Computed values

Mn replacing Si at the (011) twin boundary in C54-phase TiSi2, area per solute 1.13 nm², axis convention a < b < c / PBEsol (remark: not checked against measurements) / minimum segregation energy over all sites, relative to a substitutional site in bulk TiSi2 (negative if bound): -0.54 eV